formula; space group; functional; remark; result; lab value
CaF2-type PtGa2; -; GGA-PBEsol; -; elastic stiffness constant C44 28.62 GPa; -
In4GaAlAs6; P3m1; DFT-LDA; doubtful; "elastic stiffness constant C44 27.11 GPa; Poisson's ratio (Voigt–Reuss–Hill average) 0.319; Vickers hardness H_V from an empirical formula 3.970 GPa; v_L (polycrystal) 4.274 km s⁻¹; transverse wave speed c_T in a polycrystalline solid 2.205 km s⁻¹; Debye temperature derived from elastic moduli 249.0 K"; -
Rb4Au6S5; P31m; PET-OMat-S (machine-learned potential); -; "elastic stiffness constant C44 6.20 GPa; Poisson's ratio (Voigt–Reuss–Hill average) 0.346; v_L (polycrystal) 1.580 km s⁻¹; transverse wave speed c_T in a polycrystalline solid 0.766 km s⁻¹; Debye temperature derived from elastic moduli 79.97 K"; -
Cs2AuBiI6; P4/mmm; MACE-MPA-0 (machine-learned potential); -; elastic stiffness constant C44 5.24 GPa; -
Ag9InSnBi; P3m1; PET-MAD-S 1.6 (machine-learned potential); -; elastic stiffness constant C44 14.96 GPa; -
La2ReO5; P4/n; MACE-MPA-0 (machine-learned potential); -; "elastic stiffness constant C44 51.82 GPa; Poisson's ratio (Voigt–Reuss–Hill average) 0.328; v_L (polycrystal) 5.150 km s⁻¹; transverse wave speed c_T in a polycrystalline solid 2.604 km s⁻¹; Debye temperature derived from elastic moduli 352.9 K"; -
Mg2HgTe3; I-4m2; PET-OMat-S (machine-learned potential); -; "elastic stiffness constant C44 16.11 GPa; Poisson's ratio (Voigt–Reuss–Hill average) 0.347; v_L (polycrystal) 3.162 km s⁻¹; transverse wave speed c_T in a polycrystalline solid 1.530 km s⁻¹; Debye temperature derived from elastic moduli 156.1 K"; -
W4MnFeB4; P4/m; SevenNet-l3i5 (machine-learned potential); -; elastic stiffness constant C44 171.2 GPa; -
GeSb2Se4; R3m; rVV10; -; "elastic stiffness constant C44 25.55 GPa; Poisson's ratio (Voigt–Reuss–Hill average) 0.256"; -
B2 MgAg; -; GGA-PBEsol; -; elastic stiffness constant C44 56.28 GPa; C44 51.7 GPa (beta', single crystal, 77 K)
InAl2NP2; P3m1; PET-MAD-S 1.6+D3(BJ) (machine-learned potential); -; "elastic stiffness constant C44 40.65 GPa; Poisson's ratio (Voigt–Reuss–Hill average) 0.318; Vickers hardness H_V from an empirical formula 5.895 GPa; v_L (polycrystal) 6.303 km s⁻¹; transverse wave speed c_T in a polycrystalline solid 3.254 km s⁻¹; Debye temperature derived from elastic moduli 411.1 K"; -
Li7SbO6; R3; PET-OMAD-S (machine-learned potential); -; "elastic stiffness constant C44 69.17 GPa; Poisson's ratio (Voigt–Reuss–Hill average) 0.230; v_L (polycrystal) 7.098 km s⁻¹; transverse wave speed c_T in a polycrystalline solid 4.201 km s⁻¹; Debye temperature derived from elastic moduli 660.0 K"; -
germanium carbide; R-3m; PET-OMat-S (machine-learned potential); -; elastic stiffness constant C44 104.5 GPa; -
zincblende tantalum monocarbide; -; GGA-PBEsol; -; "elastic stiffness constant C44 85.55 GPa; Poisson's ratio (Voigt–Reuss–Hill average) 0.347; v_L (polycrystal) 5.434 km s⁻¹; transverse wave speed c_T in a polycrystalline solid 2.631 km s⁻¹; Debye temperature derived from elastic moduli 367.1 K"; "TaC (Fm-3m): Poisson's ratio 0.24 (298 K); TaC (NaCl type, Fm-3m): Debye temperature 616 K (calorimetric)"
PbSi5C6; P31m; PET-OMAD-S+D3(BJ) (machine-learned potential); -; "elastic stiffness constant C44 125.2 GPa; Poisson's ratio (Voigt–Reuss–Hill average) 0.200; v_L (polycrystal) 8.805 km s⁻¹; transverse wave speed c_T in a polycrystalline solid 5.391 km s⁻¹; Debye temperature derived from elastic moduli 792.7 K"; -
TaTiN2; P-6; MACE-MPA-0 (machine-learned potential); -; elastic stiffness constant C44 99.94 GPa; -